Simulation summary

| crystal | space group | system | functional | remark | result |
|---|---|---|---|---|---|
| isolated neutral Si–Ge diatomic system | - | lowest electronic state found, spin-unrestricted | scalar-relativistic r²SCAN | - | number of spin-up minus spin-down electrons with the atoms 0.2 Å apart 2; number of spin-up minus spin-down electrons with the atoms 0.25 Å apart 2; number of spin-up minus spin-down electrons with the atoms 0.3 Å apart 2; number of spin-up minus spin-down electrons with the atoms 0.35 Å apart 2; number of spin-up minus spin-down electrons with the atoms 0.4 Å apart 2; number of spin-up minus spin-down electrons with the atoms 0.45 Å apart 0.00 |
| amorphous Ga2O3 | - | O atom (bonded to 3 Ga; 2.98 Å from the defect) at an O vacancy (charge 0; the missing O was bonded to 4 Ga; nearest metals Ga at 1.5 Å, Ga at 1.8 Å, Ga at 2.3 Å, Ga at 2.3 Å and Ga at 3.4 Å) | DFT (r2SCAN) | not checked against measurements; a learned potential made the glass; with the core hole its sign may differ | initial-state O 1s core-level binding energy shift relative to the O average in the defect-free film -0.16 eV; initial-state chemical shift of the O 1s XPS binding energy from the same atom's defect-free value -0.58 eV |
| near-interface H interstitial in SiO2/Si(111) | - | 2.0 Å into the amorphous SiO2 from interface 2, bonded to 1 O at charge +1, bonded to 1 H at charge -1 | hybrid DFT (HSE06) | one site in one model; the defect moves or rebonds away from this site | total spin moment in charge state -1 0.00 Bohr magnetons; shortest bond distance from the H atom, to a neighboring H, charge state -1 0.745 angstrom; intrinsic atomic orbital charge, H atom, q = -1 -0.02 e |
| the aqueous equilibrium [MoOCl(OH)2(H2O)2] ⇌ [MoOCl(OH)3(H2O)]⁻ + H⁺ | - | - | r²SCAN-D4/SMD//B3LYP-D4 with 12 explicit outer waters | the same calculation in ωB97M-V/SMD missed its lab check; the method's mean absolute error on like measurements is 2.6 log units | acid ionization constant (pK_a) at 25 °C 3.0 |
| F at the Σ5 (310)[001] symmetric tilt grain boundary in fcc Ir | - | 1.07 solute atoms per nm² | DFT (PBEsol) | the same calculation in r2SCAN missed its lab check | segregation energy at the most stable site, relative to the most stable site in bulk Ir (negative = bound) -1.64 eV |
| Lu-site vacancy at the Al/Lu-terminated (100) facet of Al3Lu (L1_2) | - | ideal cut, lowest-energy termination | DFT (r2SCAN) | this method missed its lab check on pure metals' adatoms; uses lower magnetic states in which it wasn't relaxed | migration energy 2.57 eV; activation energy Q for diffusion, formation plus migration, at exact stoichiometry and 300 °C 3.16 eV |
| aqueous half-reaction [Fe(OH)4]⁻ + e⁻ ⇌ [Fe(OH)4]²⁻ | - | - | PBE0-D3(BJ)/SMD//B3LYP-D4 with 12 explicit outer waters | the method's mean absolute error on like measurements is 0.19 V | E° vs SHE -0.46 V |
| MgO | Fm-3m | B on Mg's site, charge +1, B relaxed off the site | DFT (PBEsol) | - | B–O distance for the 3 nearest O atoms among the neighbors of B and of its initial site 1.42 angstrom; B–O bond-stretching force constant k (3 closest O among the neighbours of B and of its original site) 18.3 eV/Å²; B–O distance (4th to 6th nearest O among the neighbors of B and of its initial site) 2.81 angstrom; radial force constant for the 4th to 6th shortest B–O contacts (counting O atoms neighbouring B or its unrelaxed site) -1.8 eV/Å² |
| bare molybdenum(110) | - | MoCl5 adsorbed on a full inhibitor layer of diethyl sulfide (bound by Et2S → C2H5S* + C2H5*; 2.6 per nm²), 1.54 nm² cell | r²SCAN+rVV10 | not checked against measurements; the inhibitors move aside, over an unknown barrier | E_ads of the molecule (negative = bound) -4.88 eV |
| isolated neutral Cl–Co diatomic system | - | lowest electronic state found, head-on collision, by centre-of-mass energy | scalar-relativistic CCSD(T) | not checked against measurements | r_min(E = 1 eV) 1.570 angstrom; r_min(E = 3 eV) 1.499 angstrom; r_min(E = 10 eV) 1.347 angstrom; r_min(E = 30 eV) 1.141 angstrom; r_min(E = 100 eV) 0.884 angstrom; r_min(E = 300 eV) 0.687 angstrom |
| monoclinic P21/c phase of ZrO2 with 3.12 cat.% Ge and an uncompensated O-vacancy site fraction of 3.12% | - | stress-free, one quasi-random Zr31GeO62 cell | r²SCAN+rVV10 | not checked against measurements | total energy relative to the ferroelectric orthorhombic phase (Pca21) -24.8 meV per formula unit |
| vertical heterostructure of one SnSe2 monolayer on one polar α-In2Se3-type Ga2Se3 monolayer | - | 1×1 on 1×1 cells, the polar layer strained to fit, the polar layer's dipole towards SnSe2, which lies on its fourfold side | optB86b-vdW | not checked against measurements; rough, as the gap is nearly or fully closed | E_VBM − E_vac (top side) -5.406 eV; energy of the conduction band bottom with the top-side vacuum level set to zero -5.396 eV |
| ferroelectric o-phase (Pca21) Hf0.5Zr0.5O2 (001) layer between two grounded Mo (110) contacts | - | 8 cation planes thick, ordered alloy, bcc Mo strained to fit the film, abrupt single-domain model, polarization counted from cubic fluorite | LDA on r²SCAN+rVV10 geometries | not checked against measurements | E⊥ in the film (normal to the film plane, negative if opposing P) -1.2 MV/cm |
| isolated neutral Ne–Ta diatomic system | - | lowest electronic state found, relative to the separate atoms | scalar-relativistic PBE0 | not checked against measurements; lacks spin-orbit coupling, which matters here | interaction potential at an internuclear distance of 2.4 Å 0.351 eV; interaction potential at an internuclear distance of 2.6 Å 0.213 eV; interaction potential at an internuclear distance of 2.8 Å 0.127 eV; interaction potential at an internuclear distance of 3 Å 0.072 eV |
| amorphous ternary oxide containing indium and gallium in a mole ratio of 1 to 2 | - | O atom (neighbours Ga at 1.87 Å (which has 4 O), Ga at 1.98 Å (3 O), Ga at 2.04 Å (5 O), In at 2.40 Å (6 O); 2.9 Å from the defect) at an O vacancy (charge +1; the missing O was bonded to 3 Ga; nearest metals Ga at 1.8 Å, Ga at 2.3 Å, Ga at 2.7 Å, Ga at 2.9 Å and Ga at 3.0 Å) | HSE06 on r²SCAN geometries | a learned potential made the glass; it may ionize in a larger cell; this form is never the stable one in HSE06 | s-like net spin within the atom's PAW radius 0.012 electrons; p contribution to the atom's net spin in its projector augmented-wave (PAW) sphere 0.037 electrons |
| ferroelectric orthorhombic hafnium(IV) oxide | - | interstitial hydrogen atom (H_i), charge +1, C1 symmetry, atom: the defect's H, with 1 O and 2 Hf as neighbours | DFT (r2SCAN) | - | ωE (stiffest axis, all other atoms clamped) 3466 1/cm; ν̃_E (intermediate-stiffness axis, all other atoms fixed) 948 1/cm; single-atom vibrational frequency in the softest direction with all other atoms frozen 783 1/cm |
| reaction TiF3(OH)(g) + e⁻ → TiF3(g) + OH⁺(g) + 2e⁻ | - | - | PBE0-D3(BJ)//ωB97X-D3(BJ) | not checked against measurements | thermochemical reaction threshold ΔE(0 K) 17.41 eV |
| the gas-phase abstraction Al(CH3)3 + CH3 → Al(CH2)(CH3)2 + CH4 | - | - | PBE0-D3(BJ)//ωB97X-D3(BJ) | - | reaction enthalpy ΔHr (298 K) -27.2 kJ/mol |
| amorphous InGaZnO4 with a low mass density of 5.24 g cm⁻³ | - | In atom (bonded to 5 O; 3.52 Å from the defect) at an O vacancy holding one H (charge -1; as H on metal; the missing O was bonded to 2 In and 1 Ga; nearest metals Ga at 1.8 Å, In at 2.2 Å, In at 2.5 Å, Ga at 3.2 Å and In at 3.5 Å) | LAK on r²SCAN geometries | such values missed their lab check, which had only other elements; a learned potential made the glass; metals trap two of the electrons, and in HSE06 such forms are almost never as stable as charge +1; includes a lasting rearrangement of the glass; the sign means little, as η is near 1 | ¹¹⁵In C_Q 167 MHz |
| Σ21 (4-21)[11-2] symmetric tilt grain boundary in CsCl-type RhAl | - | - | PBEsol + Landauer transport | the same calculation in r2SCAN missed its lab check on pure metals' clean boundaries | AR 3.73 fΩ m²; average reflection probability R 62.3 %; conductance per area from the Landauer formula 0.1670 ×10¹⁵ S/m² |
| otherwise H-covered Ge(001)-2×1, with its top layer of Si | - | band of the bend of H bonded to two Si (mixed with the bend of SiH bonded to two Ge; the higher in wavenumber of 2 such; one mode per cell) at the reacting site after the step Cl* + H* → HCl(g) (with both atoms from the first of two neighbouring top atoms that aren't dimerised (SiH-Cl and SiH-H); each site atom also has an outer H), 2.6 nm² cell | r²SCAN+rVV10 | not checked against measurements; this method's intensities are noisy on Si and Ge, and weak ones by twofold or more; the product may have lower forms | IR intensity per cell with the field normal to the surface 1.6 km/mol |
| TiSi2 (titanium disilicide) | Fddd, no. 70 | freestanding 0.64-nm-thick (001)-oriented thin film, with a the shortest axis and c the longest, 3 atomic layers, with 5.1 H atoms/nm² adsorbed in an ordered layer on the top face, 300 K, current along [1-10] | RPBE on rescaled r²SCAN geometries | not checked against measurements | ballistic conductance normalised to width 3.03 G₀/nm; Sharvin conductance per unit area 0.363 ×10¹⁵ S/m²; ballistic conductance per unit area normalised by its bulk value 0.592; σ/σ_bulk (same constant τ) 0.322; ballistic conductance normalized to the clean-film value in the same crystallographic direction 0.687 |
| an isolated pair of neutral N and Bi atoms | - | lowest electronic state found, spin-unrestricted | scalar-relativistic r²SCAN | - | ⟨S²⟩(R = 0.2 Å) 2.01; ⟨S²⟩(R = 0.25 Å) 2.02; ⟨S²⟩(R = 0.3 Å) 2.01; ⟨S²⟩(R = 0.35 Å) 2.01; ⟨S²⟩(R = 0.4 Å) 2.01; ⟨S²⟩(R = 0.45 Å) 2.01 |
| gas-phase electron-impact dissociative ionization SeH(NCO) + e⁻ → H⁺ + Se(NCO) + 2e⁻ | - | - | ωB97M-V//ωB97X-D3(BJ) | not checked against measurements | thermochemical reaction threshold ΔE(0 K) 16.40 eV |
| rupture of the boron–oxygen bond of BF2–OSi(OH)3, a molecular model of borosilicate glass, through H3O⁺-mediated acid hydrolysis in water | - | 3 further explicit waters, etchant at 1 mol/L, associative path | ωB97M-V/SMD//B3LYP-D4 | this method missed its lab check; no saddle was found, so a constrained structure stands in for it; probably too high, as the hydronium must stay beside the bond | free energy of the third transition state (B-O bond breaking with hydrogen transfer) with respect to the isolated reactants at 25 °C 45.6 kJ/mol |
| amorphous ternary oxide containing indium and zinc in a mole ratio of 1 to 5 | - | In atom (bonded to 5 O; 3.56 Å from the defect) at interstitial H (charge -1; as H on metal; nearest metals Zn at 1.6 Å, Zn at 1.7 Å, Zn at 2.7 Å, Zn at 2.7 Å and Zn at 2.8 Å) | DFT (r2SCAN) | not checked against measurements; a learned potential made the glass; usually not the lowest form at this charge; without the cell's charged background, about 0.2 eV higher per unit of positive charge; with the core hole its sign may differ | initial-state In 1s core-level binding energy shift relative to the In average in the defect-free film 0.34 eV; initial-state chemical shift of the In 1s XPS binding energy from the same atom's defect-free value -0.12 eV |
| amorphous ternary oxide containing gallium and zinc in a mole ratio of 5 to 1 | - | O atom (bonded to 3 Ga; 3.94 Å from the defect) at an O vacancy holding one H (charge +1; as H on metal; the missing O was bonded to 3 Ga; nearest metals Ga at 1.7 Å, Ga at 1.8 Å, Ga at 2.2 Å, Ga at 3.5 Å and Ga at 3.5 Å) | LAK on r²SCAN geometries | such values missed their lab check; a learned potential made the glass | ¹⁷O NMR quadrupolar coupling parameter C_Q 4.56 MHz |
| the gas-phase dissociation CFBrI2 → CFBrI + I | - | - | B2GP-PLYP-D3(BJ)//ωB97X-D3(BJ) | not checked against measurements | dissociation energy at 0 K 1.84 eV |
| alpha-tin(II) oxide | - | tin-site rhodium (Rh_Sn) | DD-RSH-CAM | - | nearest-neighbour Rh–O distance, charge state 0 1.97 angstrom; Δr(Rh) from the lattice site, q = 0 0.77 angstrom; nearest-neighbour Rh–O distance, charge state -1 2.05 angstrom; Δr(Rh) from the lattice site, q = -1 0.90 angstrom |
| H2SO4-aided aqueous reaction of water with the SiO2 model cluster SiF3-OSi(OH)3 that breaks the Si–O bond | - | 3 further explicit waters, etchant at 1 mol/L, its parts already together, associative path | ωB97M-V/SMD//B3LYP-D4 | this method missed its lab check | ΔG of the product complex vs. separated reactants (25 °C) 35.3 kJ/mol |
| HCOOH* → HCOO* + H* on ethylbenzene-precovered Ru(0001) (1.3 molecules/nm²) | - | 1.59 nm² cell, PhEt: ethylbenzene | rev-vdW-DF2 | this method missed its lab check on clean surfaces' barriers; any barrier to entering the layer is left out | transition-state energy relative to the gas-phase reactant -0.53 eV |
| gaseous Cu(acac)(CO) | - | name: (acetylacetonato)(carbonyl)copper | binary-encounter-Bethe (BEB) theory on Hartree-Fock orbitals with an ωB97M-V threshold | not checked against measurements; Hartree-Fock's electronic state may differ from DFT's | total EI cross section (10 eV) 0.322 Å²; total EI cross section (12 eV) 0.781 Å²; total EI cross section (15 eV) 1.76 Å²; total EI cross section (20 eV) 4.68 Å²; total EI cross section (30 eV) 10.1 Å²; total EI cross section (50 eV) 15.7 Å² |